Formula	Method	Result
vertical ZrSe2/SiH heterostructure of monolayers	r²SCAN+rVV10 with HSE06 band edges	electron barrier from the lower sheet into the upper -2.29 eV
cubic AlSb(110) covered by cubic TiN(100)	r²SCAN+rVV10	shortest distance across 1.98 Å; interface dipole -1.68 eV